- NaY5W12O32 [Pm, no. 6]: r²SCAN atomic volume 12.5 Å³/atom
- WFe6Ga2 [P-31m, no. 162]: r²SCAN formation energy per atom 0.00 eV per atom
- BeB12H12 [C2/m, no. 12]: HSEsol computed Eg^dir 7.03 eV, mass per unit volume 0.99 g/cm3, energy relative to competing phases -102 meV atom⁻¹
- In2BiP (001) [I-42d, no. 122]: r²SCAN+rVV10 surface energy 0.69 J/m2
- YScO3 [Ibca]: HSE computed E_gap 5.62 eV; vs lab value: YScO3 (amorphous): band gap 6.0 eV (film)
- MgB2C2 (0001) [P-31m, no. 162]: GGA-PBEsol work function Φ 3.26 eV
- Sr3LaAs2Te [C2]: r²SCAN shear modulus μ 24 GPa, E 59 GPa
- Sm2Th2UO10 [R-3m, no. 166]: HSE (remark: 4f levels left out) computed Eg^dir 3.07 eV
- Ag7CmV7MoO8F32 [P1, no. 1]: r²SCAN formation energy per atom -2.58 eV per atom
- Mg15Te4Se11 [P-3m1]: r²SCAN B0 61 GPa
- Co2ZnGa4Ge [P2], (11-1) surface, no spin: r²SCAN+rVV10 surface energy 1.27 J/m2
- CuScHf2N4 [Cmmm, no. 65]: HSE computed E_gap 0.00 eV
- LiBa2BiSe [P63/mmc]: r²SCAN+rVV10 formation energy per atom -1.56 eV per atom
- Ti2Ta5Mo2Hg2B16 [R-3m]: r²SCAN atomic volume 10.1 Å³/atom
- Li4B4C4H [Cm]: r²SCAN atomic volume 7.3 Å³/atom
- TaIr4Ge (001) [P2_1/m, no. 11]: r²SCAN work function Φ 4.93 eV
- CaAg3Zn2V2O12 [Pn-3, no. 201]: r²SCAN atomic volume 10.6 Å³/atom
- Cr7Nb5O24 (010) [Cmm2, no. 35]: the study of a molecule's splitting in DFT (r²SCAN, on a path from the gas that only a learned potential relaxed) (remark: on the second side of (010)) DFT-r2SCAN reaction barrier for H2O dissociation starting from the free molecule and clean surface 0.00 eV
- NiPd3 (0001) [P-3m1, no. 164]: r²SCAN surface energy 1.32 J/m2
- Ga2VO4(AsO4) [P3_221, no. 154]: HSE computed E_gap 5.30 eV
- Nb10Ge7 (10-11) [P-31m, no. 162]: r²SCAN surface energy 1.90 J/m2
- LiAgCdSiS4 [I-4, no. 82]: r²SCAN+rVV10 atomic volume 21.0 Å³/atom
- Lu2MnHf2N5 [C2/m, no. 12]: r²SCAN mass per unit volume 11.40 g/cm3, energy relative to competing phases 37 meV atom⁻¹, E_coh 6.60 eV per atom, electronic DOS g(EF) 0.13 per eV per atom
- ScHf (20-23) [P-6m2, no. 187]: r²SCAN surface energy 1.68 J/m2